Ba2AlSbO6 in P4/mmm was studied in LDA, where its calculated gap between filled and empty levels equals 0.034 eV.
Within LDA, CuPt-ordered AlGaAs2(11-20) in R3m (10.1 Å slab) (remark: doubtful: it includes the strain energy of another functional's geometry) is found to have a surface energy of 0.88 J/m2.
B substituting for Si (site 2 of 2) in SnSi2Ge3 in P3m1 (1 in 8) was studied in LDA, where its substitution energy equals 0.93 eV.
A Bi-on-Mo substitution in MoWS4 in P-3m1 (site fraction 1/8) was studied in PBE+D3(BJ), where its largest spin moment on one atom equals 0.147 μB.